lutetium monosilicide (P21/m)
functional: r2SCAN
compression modulus: 102 GPa

B2 Fe1 Ni3 (Fmm2)
functional: PET-OMat-S (machine-learned potential)
compression modulus: 246 GPa